Crystal; Symmetry; System; Method; Remark; Result; measured
rhombohedral La3 Sc1 Se8 Y3; R-3m; neutral Se-site vacancy (V_Se) (5-fold site), pure-element reservoirs, 30-atom supercell; AM05; doubtful: it includes the strain energy of another functional's geometry; defect formation enthalpy ΔH_f 4.62 eV; -
monoclinic Ag2 Al1; P21/m; (010) surface plane, t_film = 8.9 Å; DFT (r2SCAN); -; "⟨d_NN⟩ 2.674 Å; slab thickness d between the centres of the outermost atoms 7.454 Å; shortest nearest-neighbor distance 2.618 Å"; -
monoclinic K2 Se1 Sn1 Te1; P21/m; -; PET-OMAD-S (machine-learned potential); -; ΔE_f -0.82 eV atom⁻¹; -
monoclinic Ag1 Ca1 La1 Se3; P21/m; S-on-Se substitution (S_Se) (next to 1 Ag), 1 out of 12; DFT (r2SCAN); -; "unit-cell edge length a 8.510 Å; cell length b 4.172 Å; c 9.274 Å; average distance from the dopant site to its nearest neighbor 2.556 Å; per-atom volume change ΔV/V_0 -0.854 %"; -
TaNbCrRu; P4mm; (110) surface, 8.7 Å film; DFT (r2SCAN); doubtful: the cells may be in different spin or electronic states, so their differences needn't come from the stated change; "slab thickness d between the centres of the outermost atoms 6.655 Å; shortest nearest-neighbor distance 2.505 Å"; -
cubic Hf2 Rh1 Ru1; Fm-3m; -; DFT (r2SCAN); -; atomic volume 17.0 Å3/atom; -
rhombohedral Fe1 Ir2 Pd1; R3m; -; HISS; -; calculated electronic band gap 0.00 eV; -
WHfTe2S2; Cm; -; DFT (LDA); doubtful: it includes the strain energy of another functional's geometry; WHfTe4–WHfS4 mixing energy (Cm endmembers as reference) -17.83 meV atom⁻¹; -
monoclinic Ba2 Bi2 In2 P1; C2/m; -; hybrid DFT (HSE06); -; N(E) within ~0.4 eV of E_F 0.261 states/eV per atom; -
Mg6Si2N; Fm-3m; (111) surface, 19.5 Å film; r2SCAN+rVV10; -; work function φ 4.02 eV; -
TiNbCN; C2/m; W substituting for Ti (next to 5 C and 1 N), 1 in 12; DFT (r2SCAN); -; N(E) within ~0.4 eV of E_F 0.383 states/eV per atom; -
triclinic Hf4 Se10 Ta1; P-1; Nb-on-Hf substitution (Nb_Hf) (site 1 of 2), 1 out of 8; rVV10; -; N(E) within ~0.4 eV of E_F 0.349 states/eV per atom; -
monoclinic Ir1 Rh1 W1; P21/m; (010) surface plane, t_film = 8.7 Å; DFT-PBEsol; -; calculated electronic band gap 0.00 eV; -
Ta5In; C2/m; V substituting for Ta (site 1 of 3), 1 in 20; DFT (r2SCAN); -; N(E) within ~0.4 eV of E_F 0.819 states/eV per atom; -
rhombohedral C4 Mo1 Nb1 Ti2; R-3m; (11-20) surface plane, t_film = 7.7 Å; HISS; -; N(E) within ~0.2 eV of E_F 0.279 states/eV per atom; -
tetragonal Cd1 Hg1 Mg2 Se4; I-42m; Bi-on-Hg substitution (Bi_Hg), 1 out of 4; hybrid DFT (HSE06); -; substitution energy 1.92 eV; -
sinoite (Si2N2O); -; Au-on-Si substitution (Au_Si), 1 out of 16; HISS; -; "calculated largest energy gap near the Fermi level 3.841 eV; calculated HOMO-LUMO gap 2.334 eV; net spin magnetic moment per cell 1 μ_B; maximum local spin moment 0.332 μ_B"; -
Ti2NbZn; I4/mmm; -; PBEsol+DMFT; -; "maximum PM-phase persistent d-shell moment 0.218 μ_B; maximum equal-time d-shell moment 1.774 μ_B"; -
PtS; P42/m; Cu substituting for Pt (site 2 of 3), 1 in 16; hybrid DFT (HSE06); -; "calculated largest energy gap near the Fermi level 0.714 eV; calculated HOMO-LUMO gap 0.000 eV"; undoped PtS (tetragonal, B17, P42/mmc): optical gap = 0.8 eV (polycrystal)
triclinic Mg2 Pb2 Se3 Te1; P1; -; DFT-PBEsol; doubtful: it relaxed to a cell whose proportions differ from the given one's by over 8%; "harmonic mean of the directional hole effective masses 0.253 m_0; shear modulus (VRH average) 21.23 GPa; polycrystalline Young's modulus (Hill) 52.83 GPa; ν_VRH 0.244; isotropic aggregate V_P 3.074 km s⁻¹"; -
trigonal Sn2 Sr1 Te3; P-3m1; neutral O interstitial (O_i), pure-element reservoirs, 24-atom supercell; DFT (r2SCAN); -; defect formation enthalpy ΔH_f -1.56 eV; -
trigonal B1 C2 Ga3 Ni9; P-3m1; -; DFT-PBEsol; doubtful: the cell and its end members may not have kept one structure; Ni3GaC–Ni3GaB mixing energy (Pm-3m endmembers as reference) -1.607 meV atom⁻¹; -
Pt4S4Se3Te; Pm; Sb substituting for S (site 3 of 4), 1 in 8; mBEEF; -; N(E) within ~0.4 eV of E_F 0.205 states/eV per atom; -
monoclinic F1 O2 S1 Tl1; P21/m; -; hybrid DFT (HSE06); -; atomic volume 20.4 Å3/atom; -